Calculated properties

According to optB88-vdW//rev-vdW-DF2, the conversion of adsorbed CH3C(CH)CHC(CH)CH3 and adsorbed oxygen into adsorbed CH3C(C)CHC(CH)CH3 and adsorbed OH on Ru(10-15) (remark: not checked against measurements) has a ΔE_rxn (species adsorbed separately) of -0.13 eV. At the rev-vdW-DF2 level, the reaction cyclo[C(CH2CH3)CH2CH2CH2CHCH]* → cyclo[C(CH2CH3)CH2CH2CHCHCH]* + H* on Mo(111) (remark: not checked against measurements) shows a ΔE_rxn (species adsorbed separately) of -0.48 eV. According to HSE06-D3(BJ)//r²SCAN+rVV10, the reaction Ru(EtCp)* + H2 → RuH* + EtCpH on amorphous SiO2 with 4.1 OH per nm², carrying the product of O-H* + Ru(EtCp)(dmpd) → O-Ru(EtCp)* + Hdmpd (1.45 nm² cell) (remark: not checked against measurements; one patch of a glass that a learned potential made; the precursor's own reaction is doubtful; the reference surface isn't in its lowest form; the reference surface relaxed to a lower form; the slab has a lower form) has an adsorbed-product state energy with respect to the isolated reactants of 0.01 eV.